Computed values

When Rb2VF4 in I4/mmm, no. 139 (spins up-up-down) is calculated with PBEsol, the avg. NN distance rNN is 2.274 Å. We ran PBEsol on TiAl3-type VPt3 (+2.4% biaxial strain in the (001) plane, other dimensions held) and found that its avg. NN distance rNN is 2.771 Å, its shortest Pt–X distance (X in the first shell) is 2.771 Å and its longest Pt bond length in the first coordination shell is 2.780 Å. When alpha-PbO (+4.5% shear strain between [100] and [001]) is calculated with r²SCAN+rVV10, the avg. NN distance rNN is 2.310 Å, the shortest O–X distance (X in the first shell) is 2.310 Å and the longest O bond length in the first coordination shell is 2.320 Å. When Pd3Pb4 in C2/m, no. 12 (on the lattice of Pd3Sn4) is calculated with r2SCAN, the avg. NN distance rNN is 2.709 Å and the average Pb-site bond length (first coordination sphere) is 2.809 Å. When Ga2B2N3As in R3m (on the lattice of Ga2B2N3P) is calculated with r2SCAN, the avg. NN distance rNN is 1.713 Å and the As-site bond length averaged over the 3 nearest neighbours is 1.949 Å. When TaCu2 in Fd-3m (+1.6% biaxial strain in the (110) plane, other dimensions held) is calculated with r2SCAN, the avg. NN distance rNN is 2.582 Å, the shortest Cu–X distance (X in the first shell) is 2.429 Å and the longest Cu bond length in the first coordination shell is 2.468 Å. When Ca4Zr4O11 in Amm2, no. 38 (on the lattice of Sr4Zr4O11) is calculated with r2SCAN, the avg. NN distance rNN is 2.171 Å and the average Ca-site bond length (first coordination sphere) is 2.686 Å. We ran HSE06+D3 on C14H14Cl2N2OHg in P-1, no. 2 (on the lattice of C14H14Cl2N2OZn) and found that its avg. NN distance rNN is 1.250 Å and its Hg-site bond length averaged over the 4 nearest neighbours is 2.390 Å. When In2CoNiSn2 in R3m, no. 160 (+1.6% biaxial strain in the (11-20) plane, other dimensions held) is calculated with r2SCAN, the avg. NN distance rNN is 2.679 Å, the shortest Ni–X distance (X in the first shell) is 2.691 Å and the longest Ni bond length in the first coordination shell is 2.737 Å. We ran r2SCAN on LaBiAl2O6 in P-3m1, no. 164 (on the lattice of LaYAl2O6) and found that its avg. NN distance rNN is 1.932 Å and its Bi-site bond length averaged over the 6 nearest neighbours is 2.330 Å. When CaAuO2 in Cmmm, no. 65 (on the lattice of SrAuO2) is calculated with r2SCAN (remark: doubtful: two programs disagree under PBEsol), the avg. NN distance rNN is 2.203 Å. When Ti4CoCu3 in Pmm2, no. 25 (on the lattice of Sc4CoCu3) is calculated with r2SCAN, the avg. NN distance rNN is 2.581 Å and the Ti-site bond length averaged over the 7 nearest neighbours is 2.746 Å. We ran HSE06 on MgCd4S4Te in R3m (+2.4% uniaxial strain along [0001], other dimensions held) and found that its avg. NN distance rNN is 2.574 Å, its shortest Cd–X distance (X in the first shell) is 2.559 Å and its longest Cd bond length in the first coordination shell is 2.869 Å. We ran r2SCAN on Ti2Cu3 in Cmcm, no. 63 (+1.5% shear strain between [001] and [100]) and found that its avg. NN distance rNN is 2.569 Å, its shortest Cu–X distance (X in the first shell) is 2.536 Å and its longest Cu bond length in the first coordination shell is 2.835 Å. When LiTlTiF6 in P312, no. 149 (+3% biaxial strain in the (0001) plane, other dimensions held) is calculated with HSE06, the avg. NN distance rNN is 2.017 Å, the shortest Tl–X distance (X in the first shell) is 2.895 Å and the longest Tl bond length in the first coordination shell is 2.895 Å. We ran r2SCAN on Hf2AuAs4 in P-4m2, no. 115 (on the lattice of Hf2CuAs4) and found that its avg. NN distance rNN is 2.626 Å and its Au-site bond length averaged over the 4 nearest neighbours is 2.524 Å.